PBEsol ΔSCF on r²SCAN+rVV10 geometries gives a surface Ru atom (bonded to 9 Ru, and to O and C of the adsorbate; level with the adsorbate-free surface's top heavy atom; one of 2 alike) beside intact adsorbed CO2 on bare Ru(0001) slab (coverage 0.99 per nm²) a Ru 3d5/2 core-level binding energy (CLBE, Fermi-level reference, aligned to one measured peak) of 279.90 eV and a Ru 3d5/2 CLS relative to the substrate component of -0.09 eV.